Relaxed structures from a DFT study of the etch step (*O)3Si(OSi(CH3)3) + HF(g) + NH3(g) → (*O)3SiF + NH3(g) + Si(CH3)3(OH)(g) (HF replacing OSi(CH3)3, with NH3 as the proton's relay) on amorphous SiO2 with 2.1 OSiMe3 and 2.1 OH per nm²

They can include metastable forms, forms that only their symmetry keeps from distorting, and reference structures, such as a clean host or a free molecule. Many lattices were held, and may come from another functional. Learned potentials proposed many of the starting structures, and made any amorphous part.

A slab (9 C, 1 F, 40 H, 1 N, 60 O and 32 Si atoms), relaxed in r2SCAN+rVV10 with the first 34 atoms held:
143
Lattice="12.0481 0 0 -0.1842 12.0409 0 0 0 30" pbc="T T F"
H 6.495 8.504 6
H 1.397 2.37 6.221
H 5.891 4.253 6.189
H 11.44 11.547 6.235
O 0.269 11.591 6.618
O 0.771 2.226 6.933
O 8.161 3.645 7.092
H 10.633 4.226 7.212
Si 6.606 3.958 7.436
Si 6.571 8.685 7.449
Si 0.771 0.764 7.654
O 7.192 10.182 7.744
H 2.94 4.14 7.884
Si 9.444 3.98 8.027
O 5.941 2.668 8.148
O 7.549 7.546 8.092
O 5.076 8.57 8.086
O 2.237 0.405 8.21
O 6.488 5.182 8.481
O 9.145 0.083 8.704
O 11.695 0.874 8.784
O 9.067 5.368 8.81
O 3.884 10.753 8.875
O 9.703 2.679 8.951
Si 7.654 6.183 8.968
Si 7.948 10.878 9.001
Si 3.326 0.06 9.346
Si 10.2 1.178 9.301
Si 4.285 9.267 9.312
O 8.806 9.659 9.647
O 2.968 8.441 9.835
O 6.863 11.426 10.101
O 5.329 9.28 10.562
O 2.308 11.819 10.685
Si 3.025 4.286 9.32
O 3.046 5.884 9.427
O 4.474 1.16 9.66
Si 5.364 2.512 9.664
O 4.389 3.743 9.995
O 1.816 3.564 10.126
O 7.334 6.419 10.54
Si 2.866 7.007 10.54
O 6.535 2.619 10.792
O 10.338 1.09 10.905
O 1.402 6.767 11.192
Si 9.174 9.486 11.224
O 11.746 3.258 11.527
O 10.645 10.043 11.521
Si 1.315 3.289 11.646
O 4.134 7.016 11.564
O 9.046 3.193 11.724
O 9.015 7.968 11.707
Si 7.082 11.5 11.707
Si 10.451 2.375 11.898
Si 4.975 8.379 11.91
Si 7.619 2.455 11.981
Si 7.692 7.066 11.978
Si 1.986 0.263 12.139
O 7.938 0.872 12.072
O 8.132 10.354 12.112
O 1.96 1.899 12.218
O 0.296 11.806 12.375
O 6.41 7.948 12.505
O 1.727 4.566 12.587
Si 1.154 6.097 12.647
O 5.811 11.35 12.704
Si 11.367 10.621 12.842
O 3.995 9.219 12.883
O 8.044 6.021 13.148
O 11.672 6.099 13.187
O 2.701 11.554 13.265
O 10.676 1.886 13.41
O 0.129 9.359 13.444
O 7.153 2.845 13.488
O 1.891 7.169 13.639
O 10.308 11.299 13.893
Si 3.321 10.218 13.965
Si 1.066 8.394 14.351
Si 5.867 11.354 14.355
Si 10.273 0.773 14.501
H 7.958 10.542 14.532
Si 8.344 6.406 14.723
Si 7.346 1.918 14.82
Si 11.414 6.187 14.817
O 6.139 0.839 14.872
O 8.709 1.028 14.86
O 8.328 8.007 14.935
O 2.231 9.407 14.874
O 7.075 10.421 14.906
O 4.502 10.728 14.939
H 7.52 8.537 14.972
O 9.867 5.968 15.078
O 0.031 7.601 15.345
F 0.221 4.978 15.38
H 7.266 4.7 15.702
O 7.289 5.672 15.691
O 11.189 0.975 15.796
O 7.252 2.903 16.087
H 10.726 9.934 16.495
H 1.446 11.292 16.462
H 0.939 3.313 16.967
H 4.363 2.646 17.094
H 9.312 10.81 17.081
Si 11.521 0.196 17.227
H 1.872 0.834 17.205
C 10.382 10.644 17.254
C 1.124 11.94 17.282
H 4.899 4.304 17.428
H 2.102 4.37 17.371
H 9.281 7.994 17.518
H 6.144 0.309 17.662
Si 6.761 2.711 17.684
N 1.296 3.872 17.737
H 7.888 0.501 17.847
C 4.985 3.262 17.751
O 11.163 5.653 17.765
H 11.941 5.053 17.861
H 0.358 8.489 18.012
C 6.919 0.913 18.143
H 10.477 10.15 18.224
H 1.413 11.448 18.216
H 1.638 3.232 18.446
H 7.642 4.864 18.43
H 11.317 2.343 18.473
H 8.912 3.649 18.491
C 9.266 7.569 18.526
C 10.988 1.311 18.621
H 8.456 6.835 18.556
H 9.899 1.329 18.719
C 7.85 3.822 18.688
H 4.584 3.188 18.767
Si 10.89 6.762 18.947
C 0.235 8.013 18.989
H 6.822 0.779 19.225
H 1.183 7.526 19.241
H 9.012 8.372 19.224
H 11.395 0.96 19.576
H 0.064 8.799 19.733
H 7.672 3.695 19.76
H 10.009 5.156 20.619
C 10.793 5.919 20.615
H 11.74 5.427 20.862
H 10.573 6.631 21.418

A slab (9 C, 1 F, 40 H, 1 N, 60 O and 32 Si atoms), relaxed in r2SCAN+rVV10 with the first 34 atoms held:
143
Lattice="12.0481 0 0 -0.1842 12.0409 0 0 0 30" pbc="T T F"
H 6.495 8.504 6
H 1.397 2.37 6.221
H 5.891 4.253 6.189
H 11.44 11.547 6.235
O 0.269 11.591 6.618
O 0.771 2.226 6.933
O 8.161 3.645 7.092
H 10.633 4.226 7.212
Si 6.606 3.958 7.436
Si 6.571 8.685 7.449
Si 0.771 0.764 7.654
O 7.192 10.182 7.744
H 2.94 4.14 7.884
Si 9.444 3.98 8.027
O 5.941 2.668 8.148
O 7.549 7.546 8.092
O 5.076 8.57 8.086
O 2.237 0.405 8.21
O 6.488 5.182 8.481
O 9.145 0.083 8.704
O 11.695 0.874 8.784
O 9.067 5.368 8.81
O 3.884 10.753 8.875
O 9.703 2.679 8.951
Si 7.654 6.183 8.968
Si 7.948 10.878 9.001
Si 3.326 0.06 9.346
Si 10.2 1.178 9.301
Si 4.285 9.267 9.312
O 8.806 9.659 9.647
O 2.968 8.441 9.835
O 6.863 11.426 10.101
O 5.329 9.28 10.562
O 2.308 11.819 10.685
Si 3.011 4.293 9.332
O 3.003 5.89 9.46
O 4.473 1.162 9.661
Si 5.364 2.515 9.667
O 4.384 3.747 9.991
O 1.804 3.587 10.156
O 7.317 6.437 10.529
Si 2.847 7.019 10.575
O 6.54 2.613 10.795
O 10.344 1.095 10.908
Si 9.206 9.476 11.211
O 1.409 6.789 11.291
O 10.684 10.025 11.485
O 11.742 3.261 11.575
O 4.14 7.019 11.574
Si 1.311 3.314 11.68
O 9.015 7.964 11.713
Si 7.104 11.477 11.701
O 9.046 3.164 11.786
Si 10.46 2.352 11.941
Si 4.969 8.392 11.904
Si 7.608 2.43 12.003
Si 7.67 7.083 11.962
Si 2.013 0.291 12.141
O 7.938 0.849 12.079
O 8.179 10.353 12.104
O 1.98 1.923 12.223
O 0.33 11.817 12.391
O 6.411 7.987 12.5
O 1.726 4.577 12.642
O 5.847 11.259 12.697
Si 1.183 6.117 12.761
O 3.958 9.237 12.84
Si 11.398 10.617 12.81
O 7.97 6.019 13.124
O 2.779 11.628 13.262
O 10.719 1.83 13.439
O 11.735 6.121 13.377
O 0.207 9.363 13.368
O 7.095 2.779 13.5
O 1.963 7.202 13.716
O 10.298 11.26 13.842
Si 3.365 10.27 13.935
Si 5.956 11.226 14.343
Si 1.136 8.476 14.36
H 8.016 10.35 14.397
Si 10.282 0.717 14.523
H 4.313 3.167 14.655
H 5.136 4.728 14.729
Si 8.322 6.297 14.704
Si 7.322 1.861 14.842
O 9.751 7.066 14.789
O 7.161 10.25 14.84
O 6.205 0.695 14.869
O 8.736 1.065 14.897
Si 11.265 6.526 14.912
O 2.273 9.509 14.868
O 4.58 10.63 14.931
H 3.816 7.189 15.041
H 7.191 8.203 15.172
C 4.586 3.99 15.325
O 7.19 7.254 15.379
O 0.135 7.799 15.424
O 8.513 4.929 15.488
H 7.87 4.242 15.734
H 3.662 4.456 15.682
O 11.175 0.78 15.846
H 5.257 7.146 15.835
O 11.471 5.29 15.887
N 4.264 7.353 15.939
O 7.055 2.804 16.119
H 4.176 8.343 16.145
H 10.6 9.675 16.162
H 1.379 11.111 16.546
Si 5.586 3.379 16.772
H 9.161 10.486 16.804
H 4.459 1.178 16.933
H 0.669 2.766 16.895
H 3.593 6.523 16.962
C 10.224 10.29 16.983
Si 11.17 11.878 17.219
H 1.853 4.044 17.28
C 0.942 11.583 17.43
H 9.635 3.368 17.497
Si 11.612 4.881 17.502
H 6.596 5.541 17.454
H 1.658 0.482 17.608
C 4.726 1.977 17.63
C 0.901 3.595 17.572
F 3.106 5.936 17.632
H 10.289 9.685 17.894
C 6.086 4.711 17.953
H 3.803 2.35 18.087
C 9.981 4.214 18.097
H 9.209 4.986 18.056
H 0.952 6.82 18.146
H 11.266 7.186 18.323
H 1.134 10.923 18.282
H 5.344 1.549 18.424
H 5.196 5.113 18.444
H 9.588 0.987 18.517
C -0.014 6.417 18.458
H 1.021 3.193 18.583
C 10.645 0.75 18.67
H 6.764 4.313 18.714
H 11.173 1.685 18.862
H 10.07 3.88 19.136
H 0.048 6.195 19.528
H 10.72 0.13 19.57

A slab (9 C, 1 F, 40 H, 1 N, 60 O and 32 Si atoms), relaxed in r2SCAN+rVV10 with the first 34 atoms held:
143
Lattice="12.0481 0 0 -0.1842 12.0409 0 0 0 30" pbc="T T F"
H 6.495 8.504 6
H 1.397 2.37 6.221
H 5.891 4.253 6.189
H 11.44 11.547 6.235
O 0.269 11.591 6.618
O 0.771 2.226 6.933
O 8.161 3.645 7.092
H 10.633 4.226 7.212
Si 6.606 3.958 7.436
Si 6.571 8.685 7.449
Si 0.771 0.764 7.654
O 7.192 10.182 7.744
H 2.94 4.14 7.884
Si 9.444 3.98 8.027
O 5.941 2.668 8.148
O 7.549 7.546 8.092
O 5.076 8.57 8.086
O 2.237 0.405 8.21
O 6.488 5.182 8.481
O 9.145 0.083 8.704
O 11.695 0.874 8.784
O 9.067 5.368 8.81
O 3.884 10.753 8.875
O 9.703 2.679 8.951
Si 7.654 6.183 8.968
Si 7.948 10.878 9.001
Si 3.326 0.06 9.346
Si 10.2 1.178 9.301
Si 4.285 9.267 9.312
O 8.806 9.659 9.647
O 2.968 8.441 9.835
O 6.863 11.426 10.101
O 5.329 9.28 10.562
O 2.308 11.819 10.685
Si 3.015 4.298 9.33
O 3.017 5.895 9.447
O 4.472 1.163 9.66
Si 5.362 2.515 9.664
O 4.387 3.749 9.991
O 1.81 3.595 10.158
O 7.317 6.429 10.531
Si 2.844 7.016 10.568
O 6.54 2.61 10.789
O 10.339 1.092 10.908
Si 9.205 9.476 11.215
O 1.399 6.77 11.263
O 10.682 10.019 11.51
O 11.744 3.256 11.558
O 4.134 7.019 11.57
Si 1.313 3.319 11.68
O 9.007 7.963 11.713
Si 7.105 11.482 11.698
O 9.047 3.172 11.763
Si 10.46 2.358 11.928
Si 4.962 8.39 11.903
Si 7.613 2.437 11.991
Si 7.662 7.082 11.962
Si 2.009 0.293 12.141
O 7.937 0.855 12.085
O 8.177 10.357 12.104
O 1.986 1.927 12.223
O 0.318 11.839 12.383
O 6.408 7.992 12.494
O 1.706 4.583 12.646
Si 1.166 6.128 12.749
O 5.842 11.271 12.687
O 3.963 9.246 12.839
Si 11.401 10.63 12.826
O 7.95 6.027 13.14
O 2.764 11.62 13.268
O 10.704 1.854 13.436
O 11.709 6.138 13.354
O 0.233 9.406 13.401
O 7.11 2.803 13.488
O 1.944 7.221 13.679
Si 3.362 10.264 13.939
O 10.294 11.285 13.853
Si 5.953 11.248 14.329
Si 1.153 8.472 14.376
H 8.026 10.395 14.402
Si 10.278 0.745 14.525
H 4.262 3.317 14.498
H 5.208 4.803 14.626
Si 8.28 6.363 14.713
O 6.202 0.72 14.849
Si 7.317 1.887 14.831
O 9.724 7.103 14.777
O 7.166 10.285 14.835
O 8.735 1.102 14.919
Si 11.239 6.554 14.884
O 2.299 9.494 14.894
O 4.585 10.645 14.929
H 7.165 8.3 15.072
C 4.583 4.102 15.19
O 7.157 7.366 15.339
O 0.107 7.814 15.41
H 3.695 4.653 15.52
O 8.421 5.04 15.585
H 7.803 4.304 15.723
O 11.18 0.823 15.842
O 11.416 5.309 15.857
O 7.002 2.844 16.093
H 10.648 9.716 16.176
H 5.465 7.617 16.41
H 4.464 8.913 16.532
H 1.437 11.103 16.466
F 2.647 6.508 16.59
H 4.304 1.236 16.693
Si 5.493 3.408 16.651
H 3.462 7.105 16.704
H 0.817 2.872 16.837
N 4.641 7.979 16.892
H 9.241 10.52 16.891
C 10.313 10.328 17.016
H 1.904 4.243 17.157
Si 11.26 11.922 17.198
C 1.046 11.661 17.32
H 1.752 0.58 17.366
C 4.586 1.99 17.432
H 9.739 3.296 17.462
C 1.005 3.723 17.499
Si 11.625 4.913 17.459
H 6.499 5.521 17.473
H 3.669 2.358 17.904
C 5.894 4.718 17.905
H 4.88 8.07 17.873
H 10.43 9.722 17.921
H 9.236 4.881 18.047
C 10.046 4.148 18.075
H 0.852 6.929 18.075
H 5.19 1.502 18.204
H 1.301 11.099 18.224
H 4.962 5.155 18.278
C -0.063 6.454 18.436
H 11.164 7.173 18.354
H 1.192 3.34 18.508
H 9.761 1.024 18.622
C 10.826 0.787 18.698
H 6.444 4.302 18.754
H 11.367 1.722 18.857
H 10.16 3.802 19.108
H 0.061 6.214 19.498
H 10.966 0.161 19.585

A slab (9 C, 1 F, 40 H, 1 N, 60 O and 32 Si atoms), relaxed in r2SCAN+rVV10 with the first 34 atoms held:
143
Lattice="12.0481 0 0 -0.1842 12.0409 0 0 0 30" pbc="T T F"
H 6.495 8.504 6
H 1.397 2.37 6.221
H 5.891 4.253 6.189
H 11.44 11.547 6.235
O 0.269 11.591 6.618
O 0.771 2.226 6.933
O 8.161 3.645 7.092
H 10.633 4.226 7.212
Si 6.606 3.958 7.436
Si 6.571 8.685 7.449
Si 0.771 0.764 7.654
O 7.192 10.182 7.744
H 2.94 4.14 7.884
Si 9.444 3.98 8.027
O 5.941 2.668 8.148
O 7.549 7.546 8.092
O 5.076 8.57 8.086
O 2.237 0.405 8.21
O 6.488 5.182 8.481
O 9.145 0.083 8.704
O 11.695 0.874 8.784
O 9.067 5.368 8.81
O 3.884 10.753 8.875
O 9.703 2.679 8.951
Si 7.654 6.183 8.968
Si 7.948 10.878 9.001
Si 3.326 0.06 9.346
Si 10.2 1.178 9.301
Si 4.285 9.267 9.312
O 8.806 9.659 9.647
O 2.968 8.441 9.835
O 6.863 11.426 10.101
O 5.329 9.28 10.562
O 2.308 11.819 10.685
Si 3.01 4.29 9.332
O 2.996 5.887 9.463
O 4.473 1.163 9.661
Si 5.369 2.515 9.674
O 4.384 3.747 9.99
O 1.802 3.583 10.157
O 7.311 6.445 10.524
Si 2.848 7.018 10.575
O 6.53 2.614 10.82
O 10.339 1.092 10.908
Si 9.215 9.48 11.207
O 1.41 6.795 11.296
O 10.697 10.021 11.475
O 11.734 3.257 11.577
O 4.144 7.017 11.571
Si 1.304 3.308 11.68
O 9.02 7.968 11.707
Si 7.105 11.47 11.702
O 9.035 3.155 11.808
Si 10.452 2.346 11.946
Si 7.669 7.098 11.95
Si 4.966 8.394 11.903
Si 7.595 2.424 12.039
Si 2.02 0.289 12.144
O 7.929 0.842 12.086
O 8.193 10.357 12.102
O 1.977 1.92 12.225
O 0.34 11.808 12.394
O 6.411 7.994 12.5
O 1.716 4.574 12.642
O 5.853 11.224 12.696
Si 1.181 6.114 12.76
O 3.942 9.229 12.835
Si 11.41 10.605 12.804
O 7.976 6.029 13.104
O 2.789 11.628 13.264
O 10.729 1.814 13.438
O 11.728 6.126 13.373
O 0.216 9.345 13.353
O 7.096 2.755 13.543
O 1.963 7.188 13.726
O 10.312 11.238 13.843
Si 3.369 10.267 13.936
Si 5.968 11.201 14.343
Si 1.142 8.472 14.358
H 8.025 10.328 14.398
Si 10.294 0.697 14.519
H 4.411 3.154 14.684
H 5.272 4.695 14.732
Si 8.311 6.296 14.676
O 9.74 7.061 14.805
O 7.17 10.214 14.838
O 6.225 0.665 14.86
O 8.756 1.033 14.904
Si 7.341 1.841 14.891
Si 11.261 6.535 14.902
O 2.272 9.509 14.871
O 4.591 10.604 14.93
H 3.804 7.13 15.034
H 7.224 8.198 15.24
C 4.701 3.984 15.338
O 8.344 4.821 15.298
O 7.199 7.24 15.398
O 0.132 7.801 15.422
H 3.785 4.471 15.687
O 11.206 0.762 15.833
H 5.247 7.093 15.822
O 11.443 5.297 15.885
N 4.255 7.304 15.928
H 4.173 8.297 16.121
O 7.091 2.659 16.24
H 8.479 4.652 16.234
H 10.619 9.677 16.214
H 1.361 11.062 16.734
Si 5.676 3.374 16.805
H 9.153 10.482 16.803
H 0.594 2.76 16.917
H 3.596 6.485 16.958
C 10.213 10.301 17.014
H 4.442 1.245 17.051
Si 11.138 11.904 17.239
H 1.813 4.009 17.283
H 6.669 5.572 17.447
H 9.556 3.482 17.496
Si 11.611 4.917 17.502
C 0.85 3.588 17.584
F 3.114 5.9 17.639
C 0.896 11.621 17.552
H 1.616 0.528 17.658
C 4.713 2.071 17.716
H 10.262 9.716 17.939
C 6.177 4.74 17.959
H 3.789 2.499 18.12
C 9.936 4.326 18.082
H 9.209 5.147 18.054
H 1.013 6.8 18.155
H 11.341 7.245 18.291
H 9.488 1.051 18.401
H 5.279 5.14 18.44
C 0.023 6.444 18.45
H 1.047 11.045 18.47
C 10.536 0.822 18.621
H 5.287 1.658 18.552
H 0.967 3.195 18.599
H 6.849 4.366 18.738
H 11.055 1.763 18.81
H 9.976 3.994 19.124
H 10.56 0.235 19.546
H 0.053 6.228 19.523

A slab (9 C, 1 F, 40 H, 1 N, 60 O and 32 Si atoms), relaxed in r2SCAN+rVV10 with the first 34 atoms held:
143
Lattice="12.0481 0 0 -0.1842 12.0409 0 0 0 30" pbc="T T F"
H 6.495 8.504 6
H 1.397 2.37 6.221
H 5.891 4.253 6.189
H 11.44 11.547 6.236
O 0.269 11.591 6.618
O 0.771 2.226 6.933
O 8.161 3.645 7.092
H 10.633 4.226 7.212
Si 6.606 3.958 7.436
Si 6.571 8.685 7.449
Si 0.771 0.764 7.654
O 7.192 10.182 7.744
H 2.94 4.14 7.884
Si 9.444 3.98 8.027
O 5.941 2.668 8.148
O 7.549 7.546 8.092
O 5.076 8.57 8.086
O 2.237 0.405 8.21
O 6.488 5.182 8.481
O 9.145 0.083 8.704
O 11.695 0.874 8.784
O 9.067 5.368 8.81
O 3.884 10.753 8.875
O 9.703 2.679 8.951
Si 7.654 6.183 8.968
Si 7.948 10.878 9.001
Si 3.326 0.06 9.346
Si 10.2 1.178 9.301
Si 4.285 9.267 9.312
O 8.806 9.659 9.647
O 2.968 8.441 9.835
O 6.863 11.426 10.101
O 5.329 9.28 10.562
O 2.308 11.819 10.685
Si 3.016 4.296 9.33
O 3.027 5.893 9.446
O 4.475 1.161 9.661
Si 5.365 2.514 9.669
O 4.383 3.744 9.993
O 1.804 3.604 10.16
O 7.324 6.432 10.534
Si 2.857 7.015 10.565
O 6.533 2.615 10.809
O 10.33 1.087 10.908
Si 9.203 9.47 11.21
O 1.412 6.779 11.26
O 10.686 10.015 11.464
O 11.734 3.25 11.56
O 4.143 7.019 11.57
Si 1.302 3.317 11.678
O 9.01 7.963 11.723
Si 7.101 11.476 11.7
O 9.041 3.163 11.792
Si 10.454 2.346 11.936
Si 4.964 8.393 11.907
Si 7.603 2.432 12.015
Si 7.665 7.078 11.972
Si 2.011 0.293 12.139
O 7.928 0.85 12.09
O 8.182 10.356 12.104
O 1.978 1.928 12.22
O 0.318 11.834 12.363
O 6.41 7.993 12.5
O 1.683 4.582 12.651
Si 1.157 6.131 12.732
O 5.841 11.257 12.689
O 3.953 9.243 12.837
Si 11.411 10.613 12.779
O 7.955 6.022 13.147
O 11.685 6.189 13.295
O 0.246 9.375 13.321
O 2.758 11.622 13.268
O 10.718 1.823 13.435
O 7.109 2.781 13.525
O 1.942 7.19 13.702
O 10.307 11.238 13.818
Si 3.358 10.264 13.943
Si 1.145 8.478 14.336
H 7.972 10.273 14.315
Si 5.946 11.217 14.334
Si 10.286 0.688 14.497
Si 8.274 6.317 14.735
Si 7.336 1.834 14.846
Si 11.243 6.561 14.844
O 9.718 7.067 14.81
O 7.15 10.239 14.824
O 6.21 0.685 14.866
O 8.747 1.032 14.891
O 2.27 9.5 14.876
O 4.569 10.645 14.93
H 7.036 8.174 15.162
O 7.136 7.244 15.412
O 0.098 7.835 15.382
H 4.443 4.262 15.539
O 8.477 4.96 15.555
H 7.82 4.263 15.702
O 11.19 0.74 15.817
O 11.542 5.301 15.769
O 7.104 2.753 16.148
H 10.525 9.66 16.187
H 5.534 5.425 16.31
C 4.907 4.546 16.489
H 4.22 1.384 16.592
H 0.544 2.579 16.551
H 1.949 3.649 16.603
H 1.323 10.949 16.662
H 9.086 10.513 16.767
C 10.138 10.298 16.986
C 1.029 3.37 17.128
Si 5.861 3.134 17.224
H 4.103 4.849 17.169
Si 11.13 11.858 17.202
Si 11.962 4.84 17.309
C 4.778 1.65 17.493
C 0.881 11.514 17.487
H 1.629 0.404 17.6
H 1.722 6.512 17.637
H 9.806 3.684 17.681
H 5.351 0.769 17.799
H 10.162 9.707 17.908
H 1.301 2.976 18.112
C 10.376 4.459 18.201
H 9.747 5.353 18.243
C 0.804 6.235 18.163
H 0.183 7.133 18.238
H 4.052 1.869 18.283
H 9.582 1.131 18.378
H 1.023 10.925 18.399
C 10.605 0.813 18.608
H 7.391 4.49 18.603
H 11.213 1.699 18.808
C 6.729 3.639 18.788
H 7.337 2.819 19.183
H 10.588 4.13 19.221
H 1.074 5.92 19.177
H 10.582 0.201 19.516
H 6.007 3.929 19.557
H 9.762 2.281 20.635
F 0.565 3.203 20.616
H 11.718 3.015 20.971
N 10.233 2.688 21.437
H 9.701 3.503 21.722
H 10.19 2.013 22.192

A slab (6 C, 1 F, 27 H, 59 O and 31 Si atoms), relaxed in r2SCAN+rVV10 with the first 34 atoms held:
124
Lattice="12.0481 0 0 -0.1842 12.0409 0 0 0 30" pbc="T T F"
H 6.495 8.504 6
H 1.397 2.37 6.221
H 5.891 4.253 6.189
H 11.44 11.547 6.235
O 0.269 11.591 6.618
O 0.771 2.226 6.933
O 8.161 3.645 7.092
H 10.633 4.226 7.212
Si 6.606 3.958 7.436
Si 6.571 8.685 7.449
Si 0.771 0.764 7.654
O 7.192 10.182 7.744
H 2.94 4.14 7.884
Si 9.444 3.98 8.027
O 5.941 2.668 8.148
O 7.549 7.546 8.092
O 5.076 8.57 8.086
O 2.237 0.405 8.21
O 6.488 5.182 8.481
O 9.145 0.083 8.704
O 11.695 0.874 8.784
O 9.067 5.368 8.81
O 3.884 10.753 8.875
O 9.703 2.679 8.951
Si 7.654 6.183 8.968
Si 7.948 10.878 9.001
Si 3.326 0.06 9.346
Si 10.2 1.178 9.301
Si 4.285 9.267 9.312
O 8.806 9.659 9.647
O 2.968 8.441 9.835
O 6.863 11.426 10.101
O 5.329 9.28 10.562
O 2.308 11.819 10.685
Si 3.017 4.297 9.33
O 3.01 5.893 9.458
O 4.471 1.164 9.659
Si 5.364 2.515 9.667
O 4.389 3.751 9.99
O 1.812 3.593 10.157
O 7.319 6.434 10.531
Si 2.851 7.02 10.573
O 6.529 2.608 10.806
O 10.339 1.092 10.904
Si 9.203 9.472 11.213
O 1.407 6.79 11.281
O 11.733 3.274 11.54
O 10.681 10.018 11.491
O 4.138 7.024 11.576
Si 1.301 3.317 11.673
O 9.012 7.961 11.718
Si 7.105 11.479 11.702
O 9.036 3.175 11.759
Si 10.452 2.367 11.911
Si 4.966 8.397 11.912
Si 7.609 2.431 12.005
Si 7.667 7.078 11.968
Si 2.011 0.29 12.142
O 7.943 0.85 12.082
O 8.178 10.353 12.104
O 1.964 1.924 12.221
O 0.327 11.814 12.38
O 6.412 7.988 12.501
O 1.694 4.58 12.647
Si 1.171 6.127 12.75
O 5.85 11.268 12.7
Si 11.402 10.613 12.811
O 3.962 9.246 12.851
O 7.965 6.012 13.13
O 11.705 6.145 13.347
O 2.77 11.626 13.267
O 10.712 1.849 13.404
O 0.209 9.358 13.369
O 7.124 2.777 13.515
O 1.943 7.197 13.717
O 10.312 11.264 13.85
Si 3.366 10.273 13.952
Si 5.962 11.222 14.347
Si 1.147 8.481 14.363
H 7.996 10.287 14.377
Si 10.319 0.736 14.499
Si 8.28 6.268 14.723
O 9.702 7.077 14.801
O 7.149 10.226 14.838
O 6.25 0.688 14.883
O 8.785 1.072 14.924
Si 7.364 1.853 14.85
Si 11.222 6.59 14.853
O 2.269 9.516 14.885
O 4.576 10.663 14.937
H 4.613 4.256 15.007
H 4.108 2.56 15.091
H 6.997 8.073 15.194
O 7.114 7.141 15.424
O 0.118 7.803 15.418
O 8.56 4.897 15.485
C 4.323 3.45 15.689
O 11.296 0.856 15.75
H 7.907 4.237 15.776
F 11.437 5.364 15.814
O 7.089 2.791 16.135
H 3.39 3.754 16.177
H 10.948 9.927 16.66
H 1.561 11.495 16.887
Si 5.647 3.132 16.957
H 9.429 10.695 17.141
Si 11.492 0.264 17.291
H 6.227 5.514 17.326
H 5.022 0.784 17.411
H 1.744 1.142 17.415
C 10.499 10.629 17.37
C 1.276 0.166 17.574
C 5.244 1.664 18.02
C 6.014 4.648 17.959
H 9.598 1.526 18.248
H 11.089 2.47 18.322
C 10.673 1.466 18.448
H 10.593 10.189 18.368
H 4.366 1.867 18.642
H 6.876 4.488 18.614
H 5.158 4.902 18.592
H 1.326 11.885 18.594
H 6.075 1.419 18.688
H 10.803 1.174 19.494

A slab (6 C, 1 F, 27 H, 59 O and 31 Si atoms), relaxed in r2SCAN+rVV10 with the first 34 atoms held:
124
Lattice="12.0481 0 0 -0.1842 12.0409 0 0 0 30" pbc="T T F"
H 6.495 8.504 6
H 1.397 2.37 6.221
H 5.891 4.253 6.189
H 11.44 11.547 6.235
O 0.269 11.591 6.618
O 0.771 2.226 6.933
O 8.161 3.645 7.092
H 10.633 4.226 7.212
Si 6.606 3.958 7.436
Si 6.571 8.685 7.449
Si 0.771 0.764 7.654
O 7.192 10.182 7.744
H 2.94 4.14 7.884
Si 9.444 3.98 8.027
O 5.941 2.668 8.148
O 7.549 7.546 8.092
O 5.076 8.57 8.086
O 2.237 0.405 8.21
O 6.488 5.182 8.481
O 9.145 0.083 8.704
O 11.695 0.874 8.784
O 9.067 5.368 8.81
O 3.884 10.753 8.875
O 9.703 2.679 8.951
Si 7.654 6.183 8.968
Si 7.948 10.878 9.001
Si 3.326 0.06 9.346
Si 10.2 1.178 9.301
Si 4.285 9.267 9.312
O 8.806 9.659 9.647
O 2.968 8.441 9.835
O 6.863 11.426 10.101
O 5.329 9.28 10.562
O 2.308 11.819 10.685
Si 3.016 4.297 9.33
O 3.009 5.893 9.458
O 4.471 1.164 9.66
Si 5.364 2.515 9.667
O 4.387 3.75 9.99
O 1.81 3.594 10.157
O 7.32 6.436 10.531
Si 2.852 7.02 10.574
O 6.531 2.611 10.805
O 10.34 1.093 10.904
Si 9.203 9.473 11.212
O 1.409 6.791 11.284
O 11.733 3.273 11.544
O 10.683 10.017 11.487
O 4.139 7.025 11.576
Si 1.302 3.317 11.674
O 9.012 7.963 11.72
Si 7.105 11.48 11.702
O 9.037 3.175 11.762
Si 10.452 2.366 11.914
Si 4.966 8.397 11.912
Si 7.608 2.432 12.005
Si 7.667 7.079 11.968
Si 2.013 0.29 12.142
O 7.942 0.852 12.078
O 8.18 10.355 12.104
O 1.966 1.924 12.219
O 0.33 11.813 12.381
O 6.411 7.989 12.503
O 1.695 4.58 12.648
O 5.851 11.268 12.701
Si 1.174 6.127 12.753
O 3.959 9.246 12.85
Si 11.405 10.61 12.807
O 7.966 6.012 13.128
O 11.708 6.145 13.35
O 2.773 11.629 13.267
O 10.713 1.843 13.405
O 0.213 9.354 13.361
O 7.12 2.778 13.514
O 1.945 7.196 13.722
O 10.315 11.257 13.846
Si 3.365 10.274 13.952
Si 5.96 11.225 14.348
Si 1.148 8.482 14.363
H 7.992 10.289 14.366
Si 10.313 0.726 14.494
Si 8.287 6.257 14.721
Si 7.359 1.849 14.846
O 9.702 7.077 14.801
O 7.151 10.236 14.84
O 6.235 0.694 14.882
O 8.775 1.057 14.909
Si 11.224 6.593 14.854
O 2.267 9.519 14.884
O 4.576 10.659 14.938
H 4.185 2.846 15.013
H 4.744 4.526 15.093
H 6.995 8.044 15.22
O 7.115 7.11 15.437
O 0.116 7.808 15.418
O 8.586 4.882 15.471
C 4.411 3.674 15.694
O 11.277 0.843 15.757
H 7.939 4.216 15.76
F 11.445 5.369 15.819
O 7.108 2.787 16.135
H 3.473 3.962 16.18
H 11.086 9.975 16.837
Si 5.685 3.196 16.961
H 9.458 10.612 17.102
Si 11.335 0.366 17.348
H 4.832 0.898 17.291
H 1.495 11.796 17.264
C 10.497 10.666 17.449
H 6.435 5.504 17.453
H 1.47 1.466 17.665
C 1.074 0.461 17.843
C 5.15 1.716 17.944
H 9.234 1.497 17.98
C 6.155 4.625 18.042
H 10.615 2.577 18.175
C 10.274 1.547 18.316
H 10.516 10.292 18.477
H 5.961 1.347 18.58
H 4.307 1.97 18.595
H 7 4.368 18.688
H 5.317 4.909 18.685
H 1.212 0.226 18.903
H 10.292 1.328 19.388
